Calculated properties

With HSE06-D3(BJ)//r²SCAN+rVV10 with a ωB97M-V cluster correction, we obtain for the etch step (*O)2SiF2 + HF(g) + HF(g) → (*O)SiF3 + *OH + HF(g) (HF breaking the Si-O back bond, with a second HF as the proton's relay; once the site has reacted with 2 HF) on α-quartz SiO2(0001) (bare, siloxane-bridged surface, no silanols) (1.44 nm² cell) (remark: r2SCAN+rVV10 missed its lab check on barriers) an activation barrier relative to the adsorbed reactants of 0.96 eV, a saddle-point energy relative to the separated-reactant asymptote of 0.25 eV and a reverse barrier from the adsorbed products of 0.85 eV.